DFT results

At the DFT (PBEsol) level, orthorhombic Ga2STe2 (Imm2) (+1.5% biaxial strain in (100), no Poisson relaxation) shows a hole effective mass (harmonic mean over directions) of 0.362 m0, a ΔE vs. the undeformed cell of 2.392 meV/atom and a ⟨σ∥⟩ (tension positive) of 1.019 GPa.
At the DFT (LDA) level, rhombohedral K2O (R-3m) (remark: doubtful: it relaxed to a cell whose proportions differ from the given one's by over 8%) shows a hole effective mass (harmonic mean over directions) of 4.457 m0.
At the mTASK level, rhombohedral LiBaCa3B3N6 (R-3m) shows a hole effective mass (harmonic mean over directions) of 0.936 m0.
According to DFT (PBEsol), rhombohedral LiLa2FeO6 (R-3) (uniaxially strained by +0.75% along [0001]) (remark: not the ground state; doubtful) has a hole effective mass (harmonic mean over directions) of 1.261 m0.
According to DFT (PBEsol), a nanosheet of ordered W0.5Mo0.5S1.5Te0.5 (in-plane εxx = εyy = +1.6%) has a hole effective mass (harmonic mean over directions) of 3.024 m0, a ΔE vs. the undeformed cell of 6.918 meV/atom and a mean in-plane stress (σxx + σyy)/2 (negative in compression) of 2.359 N/m.
At the r²SCAN+D4 level, tetragonal CTe2 (P42/mnm) shows a hole effective mass (harmonic mean over directions) of 0.537 m0.
According to DFT (LDA), monoclinic RbLiTeBr4Cl2 (C2) (remark: doubtful) has a hole effective mass (harmonic mean over directions) of 5.694 m0.
At the DFT (PBEsol) level, Cd7BeS6Se2 (P3m1) (+2% biaxial strain in the (11-20) plane, other dimensions held) shows a hole effective mass (harmonic mean over directions) of 0.376 m0 and a ⟨σ∥⟩ (tension positive) of 2.608 GPa.
According to DFT (PBEsol), tetragonal K5CuO2Te (P4/mmm) (remark: doubtful) has a hole effective mass (harmonic mean over directions) of 2.698 m0.
At the TASK level, rhombohedral ordered RuSi0.75Ge0.25 (R3) (remark: doubtful: the gap is so narrow that the bands may be inverted) shows a hole effective mass (harmonic mean over directions) of 1.122 m0.
According to DFT (LDA), tetragonal Pb2SnHf3O9 (P4/mmm) (remark: doubtful) has a hole effective mass (harmonic mean over directions) of 0.459 m0.
At the GLLB-SC level, monoclinic RbAlP (C2/m) (uniaxially strained by +1.6% along [010]) shows a hole effective mass (harmonic mean over directions) of 0.566 m0.
According to rVV10, CIN (Pmmn) (at 1.5 GPa) has a hole effective mass (harmonic mean over directions) of 0.847 m0.
According to DFT (PBEsol), kesterite Ag2ZnSiS4 (-3% equibiaxial strain in (001)) (remark: doubtful) has a hole effective mass (harmonic mean over directions) of 1.036 m0.
According to rev-vdW-DF2, rhombohedral CdSb2S4 (R-3m) has a hole effective mass (harmonic mean over directions) of 1.066 m0.
At the DFT (PBEsol) level, trigonal Yb2O2S (P-3m1) (remark: 4f levels left out) shows a hole effective mass (harmonic mean over directions) of 0.871 m0.
According to TASK, monoclinic LaY3Ge2Mo2O16 (C2) (+3% equibiaxial strain in (010)) (remark: doubtful) has a hole effective mass (harmonic mean over directions) of 5.387 m0.
At the WC level, orthorhombic Li2CdSiSe2Te2 (Fmm2) (remark: doubtful) shows a hole effective mass (harmonic mean over directions) of 0.656 m0.
According to LAK, cubic AlN (F-43m) (remark: doubtful) has a hole effective mass (harmonic mean over directions) of 0.711 m0.
According to PBEsol+D3(BJ), cubic AgBGe4N4 (P-43m) has a hole effective mass (harmonic mean over directions) of 0.888 m0.
At the DFT (r2SCAN) level, monoclinic Cu4Al2InBS8 (C2) shows a hole effective mass (harmonic mean over directions) of 0.936 m0.
According to DFT (r2SCAN), Ga2Al4AsSb5 (Pmm2) has a hole effective mass (harmonic mean over directions) of 0.172 m0, a G_Hill of 34.90 GPa, a Young's modulus E in the Hill approximation of 87.12 GPa, an isotropic Poisson ratio (VRH) of 0.248 and a HV (empirical estimate) of 5.269 GPa.
According to r²SCAN+rVV10, monoclinic PdPbS2Te (C2/m) has a hole effective mass (harmonic mean over directions) of 0.974 m0.
At the r²SCAN+rVV10 level, scheelite-type CaMoO4 (I41/a) (remark: doubtful) shows a hole effective mass (harmonic mean over directions) of 2.101 m0.